Simulation summary

HCOOH adsorbed on a free sheet of graphene, coverage 0.77 per nm², intact | r2SCAN+rVV10 | shortest nonbonded distance from adsorbate H to surface C: 2.44 Å | largest change in C-O bond length on adsorption: -0.004 Å | largest change in O-H bond length on adsorption: 0.004 Å | largest change in C-H bond length on adsorption: 0.001 Å